DFT results

According to r2SCAN+rVV10, the reaction O-H* + Ru(dmbd)(CO)3 → O-Ru(CO)3(dmbd·H)* (Ru(dmbd)(CO)3 = tricarbonyl(2,3-dimethylbutadiene)ruthenium) on amorphous TiO2 with 4.1 OH per nm² (1.46 nm² cell) (remark: one patch of a glass that a learned potential made) has a length of the new H-C bond in the product of 1.08 Å and a length of the new Ru-O bond in the product of 2.25 Å.
At the r2SCAN+rVV10 level, the reaction N-H* + BuCCH → N-(BuCCH·H)* (BuCCH = 1-hexyne) on a-Si3N4 surface bearing 4.3 NH2 groups and 4.3 NH groups per nm² (supercell area of 1.16 nm²) (remark: its edge-sharing tetrahedra may be unusually reactive; one patch of a glass that a learned potential made; the slab has a lower form) shows a length of the new H-C bond in the product of 1.08 Å and a length of the new C-N bond in the product of 1.39 Å.
At the r2SCAN+rVV10 level, the reaction O-H* + Ru(PhEt)(Et-chd) → O-Ru(Et-chd)(PhEt·H)* (Ru(PhEt)(Et-chd) = (1-ethyl-1,4-cyclohexadiene)(ethylbenzene)ruthenium) on SiOCH model surface of methylated a-SiO2 (2.8 Si-CH3/nm², 1.4 OH/nm²) (supercell area of 1.45 nm²) (remark: one patch of a glass that a learned potential made; the slab may have a lower form) shows a length of the new H-C bond in the product of 1.09 Å and a length of the new Ru-O bond in the product of 2.18 Å.